DFT results

bare Ir(111), surface Ir atom (bonded to 9 Ir, and to C and Cr of the adsorbate; 0.2 Å above the adsorbate-free surface's top heavy atom) beside reacted Cr(CO)6 (split into C4CrO4 (on Ir) and 2 × CO (on Ir)), coverage 0.98 per nm² | r2SCAN ΔSCF on r2SCAN+rVV10 geometries (remark: its lab check passed, but had no case like this; other products may be lower) | Ir 4f7/2 BE (vs. E_F, one-point calibration to experiment): 60.66 eV | Ir 4f7/2 binding energy shift relative to the substrate peak: -0.15 eV | Ir 4f7/2 core-level shift excluding final-state screening, relative to the same line of the substrate: -0.32 eV | Ir 4f7/2 core-level shift from the substrate line (final-state part only): 0.17 eV